Simulation summary

| formula | space group | case | functional | superconducting Tc at 0.05 holes/atom (r2SCAN) [K] | superconducting Tc from an anisotropic r2SCAN calculation at a hole concentration of 0.05 per atom [K] | λ (r2SCAN, 0.05 holes/atom) | Allen–Dynes log-average phonon frequency (0.05 holes/atom, r2SCAN) [meV] |
|---|---|---|---|---|---|---|---|
| CdIn2GeN4 | Pmn2_1 | carriers: holes, per-atom: 0.05 | r²SCAN | 0.0 | 0.0 | 0.191 | 27.1 |
| wurtz-stannite Ag2HgGeS4 | Pmn21 | carriers: holes, per-atom: 0.05 | r²SCAN | 0.1 | 0.2 | 0.357 | 7.7 |
| Ga2SiS | I-42d | carriers: holes, per-atom: 0.05 | r²SCAN | 4.8 | 4.9 | 0.64 | 17.5 |
| InGaAsP | R3m | carriers: holes, per-atom: 0.05 | r²SCAN | 0.0 | 0.0 | 0.208 | 16.7 |